| crystal | case | method | remark | stable charge with the Fermi level at the VBM of Si0.75Ge0.25 [e] | stable charge with the Fermi level at the CBM of Si0.75Ge0.25 [e] |
|---|---|---|---|---|---|
| interstitial H near the interface of SiO2 on Si0.75Ge0.25(001) strained to Si | site in a-SiO2 at 2.0 Å from interface no. 2, bound to 1 O in the +1 state and to 1 H in the -1 state | TASK | one site in one model; shallow levels aren't counted; the defect moves or rebonds away from this site; its depth differs with its charge | 1 | -1 |